Simulation summary

Formula & System & Theory & Remark & Log10 of the uptake rate on oxidised TiN over that on SiO2 (150 °C) & Log10 of the uptake rate on oxidised TiN over that on SiO2 (250 °C) \\
\hline
TiN(111), with a full layer of O in the places of the next N, and H on one O in three versus amorphous SiO2 with 4.1 OH per nm² & initial uptake of HfCl4 after the inhibitor bis(dimethylamino)dimethylsilane (100 Pa; a full layer wherever it stays), precursor at 10 Pa & transition-state theory on rev-vdW-DF2//r2SCAN+rVV10 (no better than guessing on published processes) & this method missed its lab check on sticking probabilities; first steps on ideal surfaces, not a film's selectivity; one patch of a glass that a learned potential made; the slab has a lower form; this approach missed its lab check on selectivity; uptake on SiO2 is rough; uptake on oxidised TiN is rough & 1.6 & 2.2 \\